{"formula": "dissociation of gas-phase InClI2⁺ into InClI⁺ and I", "xc": "ωB97M-V//ωB97X-D3(BJ)", "remark": "not checked against measurements", "reaction energy for dissociation at 0 K [eV]": 0.70}
{"formula": "aqueous equilibrium [Cd(HO2)2(H2O)4] + HO2⁻ ⇌ [Cd(HO2)3(H2O)2]⁻ + 2 H2O", "case": "ligand, in any protonation state: peroxide", "xc": "DLPNO-CCSD(T)/CBS//B3LYP-D4 plus ωB97M-V/SMD solvation with no outer waters", "remark": "the same calculation in ωB97M-V/SMD missed its lab check; the method's mean absolute error on like measurements is 9.5 log units", "log K for binding at 25 °C": 7.7}
{"formula": "amorphous HfO2 MIM capacitor with W(110) electrodes", "case": "O atom (bonded to 2 Hf at 2.15 to 2.26 Å and 3 W at 2.20 to 2.58 Å; 1.6 Å into the amorphous HfO2 from the electrode's outer plane) in a stack", "xc": "r2SCAN ΔSCF", "remark": "atoms' shifts narrowly missed their lab check; one small model of the interface; the stack has a lower, rebuilt form; the oxide's binding energies are probably too high", "O 1s core-electron binding energy (CEBE) from the Fermi level, with one-line calibration to experiment [eV]": 531.30}
{"formula": "reactant complex of the gas-phase reaction HfCp2Cl2 + B(OH)(OSiH3)2 → Hf(OB(OSiH3)2)CpCl2 + CpH", "case": "singlet; second reactant: a molecular model of boron's hydroxyl; surface modeled: silica", "xc": "PBE0-D3(BJ)//ωB97X-D3(BJ)", "remark": "not checked against measurements", "relative enthalpy at 298 K (vs. separated reactants) [kJ/mol]": -32.3}